Computed values

Task: estimate the r2SCAN+rVV10 result for NF3 on a Si(100)-(2×1) slab whose dimer atoms each carry one H (coverage 0.85 per nm², intact) (remark: not checked against measurements; at best metastable, as a reacted form is lower in r2SCAN+rVV10).
Answer: ΔE_ads (negative means binding) -0.17 eV

Q: What does RPA@PBEsol//r2SCAN+rVV10 give for AlMe3 adsorbed on amorphous SiO2 with 4.1 F per nm² (coverage 0.69 per nm², intact) (remark: not checked against measurements; one small patch, and a learned potential made the glass; counts from the monomer, though the vapour can be largely dimers; the surface is metastable, as it has a lower form; at best metastable, as a reacted form is lower in r2SCAN+rVV10)?
A: The ΔE_ads (negative means binding) is -0.39 eV.

Task: estimate the RPA@PBEsol//r2SCAN+rVV10 result for the MoOCl4/m-HfO2(-111) adsorption system, fluorinated surface with 18.3 fluorine atoms/nm² (coverage 0.76 per nm², intact) (remark: not checked against measurements; the surface is metastable, as it has a lower form).
Answer: ΔE_ads (negative means binding) -0.62 eV

Q: What does rev-vdW-DF2//r2SCAN+rVV10 give for O3(ads) on β-Si3N4(0001), surface termination 6.0 OH/nm² + 6.0 NH/nm² (coverage 0.67 per nm², intact) (remark: not checked against measurements; the gap nearly closes, so it's sensitive to the cell and method; the surface is metastable, as it has a lower form)?
A: The ΔE_ads (negative means binding) is -0.29 eV.

Q: What does RPBE-D3//r2SCAN+rVV10 give for TaCl5 adsorbate on a bare α-Al2O3(0001) slab (coverage 0.73 per nm², intact) (remark: not checked against measurements)?
A: The ΔE_ads (negative means binding) is -2.41 eV.